r2SCAN+U predicts that Li3Cu4CrO8 (space group C2/m) has a Vzz at the Cr nucleus of -4.84 ×10²¹ V/m², an asymmetry parameter η of the Cr EFG tensor of 0.60, a magnitude of e²qQ/h at the Cr site of 17.5 MHz and a highest Cr NQR frequency of 9.28 MHz. DFT (r2SCAN) predicts that MgMnCo2C (space group P4/mmm) has a Vzz at the C nucleus of -0.64 ×10²¹ V/m² and an asymmetry parameter η of the C EFG tensor of 0.41.